bare tungsten(110), HfCl4 adsorbed on a full inhibitor layer of acetone (bound by acetone → C3H5O* + ½ H2; 4.7 per nm²), surface cell area 1.48 nm², p = 10 Pa
functional: transition-state theory on r2SCAN+rVV10
remark: not checked against measurements; the adsorbed precursor has a lower state, perhaps behind a barrier; with estimated vibrations
log10 of the equilibrium fractional coverage by the intact molecule, ignoring reactions (250 °C): -9.0

pristine TiN(100), Mo(CO)6 adsorbed on a full inhibitor layer of acetylacetone (enol) (bound by Hacac → C5H7O2* + ½ H2; 3.4 per nm²), less one molecule per cell,, surface cell area 1.78 nm², p = 10 Pa
functional: transition-state theory on optB88-vdW//r2SCAN+rVV10
remark: not checked against measurements; with estimated vibrations
log10 of the equilibrium fractional coverage by the intact molecule, ignoring reactions (250 °C): -8.3